1. HfNi₂O₄ (space group P2/c): r2SCAN+U volume 10.6 A^3/atom
2. CFe₆W₂ (space group Pmmm): r2SCAN volume 12.0 A^3/atom
3. La4Mo6O19 (space group I23): r2SCAN volume 12.8 A^3/atom
4. Cu2FeRh3O7 (space group P-1): r2SCAN+U volume 11.7 A^3/atom
5. In₂O₅Sn₂ (space group P2/c): r2SCAN+rVV10 volume 15.7 A^3/atom
6. Ge₂MgMn₃ (space group P4mm): r2SCAN volume 16.8 A^3/atom
7. BiCu₄O₃ (space group C2/m), non-spin-polarized: r2SCAN+rVV10 volume 13.1 A^3/atom
8. Cl₂Cu₃O (space group C2/c): r2SCAN+U volume 15.7 A^3/atom
9. Be₄Ge₅Sb₆Se (space group F4̄3m): HSEsol volume 23.4 A^3/atom
10. Ba₃P₄Sc₂ (space group Pnnm): r2SCAN volume 31.7 A^3/atom
11. InO₃V (space group Cc): r2SCAN+U volume 11.3 A^3/atom
12. LaCoThS5 (space group Cc): r2SCAN+rVV10 volume 21.5 A^3/atom
13. Zn4Sn5Bi6Te (space group F-43m): r2SCAN+rVV10 volume 33.3 A^3/atom
14. Cu₂O₃Zn₂ (space group R3̄m): r2SCAN volume 13.0 A^3/atom
15. BaSrHf2N4 (space group P21/m): r2SCAN volume 17.3 A^3/atom
16. Be₇Cu₂₀O₄₀Zn₃ (space group P3m1): r2SCAN volume 9.2 A^3/atom